Within r²SCAN, the Be₂ZnSe₂S (100) surface (space group Imm2) is found to have an IP of 6.3 eV.
Within r²SCAN, the Al₂PdO₄ (100) surface (space group I4̄2d) is found to have an IP of 6.0 eV.
The (100) surface of AgAl(AsO4)F (space group Pnna) was studied in r2SCAN+rVV10, where its IP equals 6.6 eV.
the Ti₂TeO₆ (101̄) surface (space group C2) was studied in r2SCAN+rVV10, where its IP equals 6.5 eV.
Within r2SCAN+rVV10, the InNa₅Se₄ (111) surface (space group Pbca) is found to have an IP of 4.0 eV.
the Sr₂Ba₃Ge₂N₆ (111̄) surface (space group C2/c) was studied in r²SCAN, where its IP equals 2.2 eV.
the Hg₃SeS₂ (101) surface (space group P4₂/mnm) was studied in r2SCAN+rVV10, where its IP equals 5.6 eV.
the LaO₃ (010) surface (space group Cmcm) was studied in r²SCAN, where its IP equals 5.4 eV.